Simulation summary

Compound & Case & Theory & Remark & Bond dissociation energy (BDE) at 0 K [eV] \\
\hline
gas-phase dissociation BiPh2 → BiPh + Ph & - & B2GP-PLYP-D3(BJ)//ωB97X-D3(BJ) & not checked against measurements & 2.32 \\
gas-phase dissociation TiCl(OMe) → TiCl + OCH3 & - & PBE0-D3(BJ)//ωB97X-D3(BJ) & not checked against measurements & 4.63 \\
the gas-phase dissociation Cu(NH2)2 → Cu(NH2) + NH2 & - & CCSD(T)//ωB97X-D3(BJ) & not checked against measurements & 2.64 \\
gas-phase WF4Cl fragmenting into WF3Cl and atomic fluorine & - & r²SCAN-D4//ωB97X-D3(BJ) & not checked against measurements; a ground state's spin is unsure & 5.03 \\
cleavage of the Ni(CO)2–N2 bond in gas-phase Ni(CO)2(N2) & - & PBE0-D3(BJ)//ωB97X-D3(BJ) & not checked against measurements & 0.64 \\
gas-phase dissociation Ti(OMe)2 → Ti(OMe) + OCH3 & - & B2GP-PLYP-D3(BJ)//ωB97X-D3(BJ) & not checked against measurements; a ground state's spin is unsure & 5.13 \\
gas-phase dissociation NbMe5 → NbMe4 + CH3 & - & PBE0-D3(BJ)//ωB97X-D3(BJ) & not checked against measurements & 1.85 \\
gas-phase InHCl fragmenting into InH and atomic chlorine & - & CCSD(T)//ωB97X-D3(BJ) & not checked against measurements & 2.62 \\
Lu–Cl bond in gas-phase LuCl & - & CCSD(T)//ωB97X-D3(BJ) & not checked against measurements; includes a large, rough spin-orbit shift; an atom's spin-orbit lowering may be too small & 5.65 \\
gas-phase dissociation SiMe3(SH) → SiMe3 + SH & - & ωB97M-V//ωB97X-D3(BJ) & not checked against measurements & 4.12 \\
cleavage of the SiH2–NiPr2 bond in gas-phase SiH2(NiPr2) & - & PBE0-D3(BJ)//ωB97X-D3(BJ) & not checked against measurements & 3.02 \\
gas-phase AlH(OSiH3) fragmenting into Al(OSiH3) and atomic hydrogen & - & ωB97M-V//ωB97X-D3(BJ) & not checked against measurements & 1.27 \\
gas-phase dissociation SnH3(iPr) → SnH2(iPr) + H & - & CCSD(T)//ωB97X-D3(BJ) & not checked against measurements & 3.22 \\
gas-phase dissociation Ir(MeCp)(CO) → Ir(MeCp) + CO & - & PBE0-D3(BJ)//ωB97X-D3(BJ) & not checked against measurements; a ground state's spin is unsure & 3.18 \\
cleavage of the TiO–OH bond in gas-phase TiO(OH) & - & B2GP-PLYP-D3(BJ)//ωB97X-D3(BJ) & not checked against measurements & 4.56 \\
gas-phase dissociation Cu(nacnac)(CO) → Cu(nacnac) + CO & nacnac: N,N'-dimethyl-2,4-pentanediiminato & ωB97M-V//ωB97X-D3(BJ) & not checked against measurements & 1.21 \\
the gas-phase dissociation SiHMeCl → SiHCl + CH3 & - & PBE0-D3(BJ)//ωB97X-D3(BJ) & not checked against measurements & 2.61 \\
gas-phase AlCl2(OH2) fragmenting into AlCl(OH2) and atomic chlorine & - & r²SCAN-D4//ωB97X-D3(BJ) & not checked against measurements & 3.85 \\
gas-phase dissociation Ru(EtCp)(CO) → Ru(CO) + EtCp & - & r²SCAN-D4//ωB97X-D3(BJ) & not checked against measurements & 3.51 \\
the gas-phase dissociation YMeCl2 → YCl2 + CH3 & - & B2GP-PLYP-D3(BJ)//ωB97X-D3(BJ) & not checked against measurements & 2.78 \\
gas-phase AlOF2 fragmenting into AlOF and atomic fluorine & - & r²SCAN-D4//ωB97X-D3(BJ) & not checked against measurements & 5.02 \\
the gas-phase dissociation SnH(OMe) → SnH + OCH3 & - & ωB97M-V//ωB97X-D3(BJ) & not checked against measurements & 3.21 \\
gas-phase dissociation AlMe(NH3) → Al(NH3) + CH3 & - & B2GP-PLYP-D3(BJ)//ωB97X-D3(BJ) & not checked against measurements; a structure keeps a stray imaginary mode & 2.89 \\
gas-phase dissociation TiCl3(NEt2) → TiCl2(NEt2) + Cl & - & ωB97M-V//ωB97X-D3(BJ) & not checked against measurements & 3.99 \\